Computed values

Task: estimate the HSE06 on r2SCAN geometries result for an H atom (neighbours Ga at 1.65 Å (which has 5 O), Ga at 1.81 Å (3 O); nearest O at 2.45 and 2.54 Å) at an O vacancy holding one H (charge 0; as H on metal; the missing O was bonded to 3 Ga; nearest metals Ga at 1.7 Å, Ga at 1.8 Å, Ga at 1.9 Å, Ga at 3.3 Å and Ga at 3.3 Å) in Ga2O3 (amorphous) (remark: not checked against measurements; a learned potential made the glass; this form is never the stable one in HSE06).
Answer: isotropic ¹H hyperfine coupling 93 MHz, principal ¹H hyperfine value (smallest in size) 84.0 MHz, principal ¹H hyperfine value (middle in size) 88.0 MHz and principal ¹H hyperfine value (largest in size) 107 MHz

Task: estimate the LAK on r2SCAN geometries result for an H atom (neighbours Zn at 1.71 Å (which has 3 O), Zn at 1.85 Å (4 O); nearest O at 2.50 and 2.57 Å) with the most spin in its sphere at interstitial H (charge 0; as H on metal; nearest metals Zn at 1.7 Å, Zn at 1.9 Å, In at 2.7 Å, Ga at 2.9 Å and Ga at 3.1 Å) in amorphous InGaZnO4 (cooled at 270 K/ps) (remark: a learned potential made the glass; the structure isn't a minimum in HSE06; this form is never the stable one in HSE06).
Answer: isotropic ¹H hyperfine coupling 612 MHz, principal ¹H hyperfine value (smallest in size) 609 MHz, principal ¹H hyperfine value (middle in size) 611 MHz and principal ¹H hyperfine value (largest in size) 615 MHz

Q: What does r2SCAN give for an H atom (neighbours Zn at 1.77 Å (which has 4 O), Ga at 1.95 Å (4 O); nearest O at 2.10 and 2.25 Å) with the most spin in its sphere at an O vacancy holding two H (charge +1; as two H on metals; the missing O was bonded to 2 Ga and 2 Zn; nearest metals Ga at 2.2 Å, Zn at 2.4 Å, Ga at 2.4 Å, Zn at 2.6 Å and Ga at 3.6 Å) in non-crystalline Ga-Zn oxide of metal composition Ga:Zn = 2:1 (remark: a learned potential made the glass; this form is never the stable one in HSE06)?
A: The isotropic ¹H hyperfine coupling is 862 MHz, the principal ¹H hyperfine value (smallest in size) is 858 MHz, the principal ¹H hyperfine value (middle in size) is 861 MHz and the principal ¹H hyperfine value (largest in size) is 865 MHz.